Simulation summary

[r2SCAN+rVV10] Ba4Pt3O9 (space group P1): energy of formation = -1.98 eV/atom
[r2SCAN+rVV10] Ge3SiTe4 (space group No. 31): volume = 26.2 Å³/atom
[r2SCAN+rVV10] zircon-type HoCrO4 (remark: 4f moments left out): largest atomic moment = 0.81 μB, magnetisation = 0.15 T, lead of parallel spins over the best other order = 15 meV per magnetic atom
[r2SCAN] U4Nb4C7 (space group No. 160), no spin: calculated band gap = 0.00 eV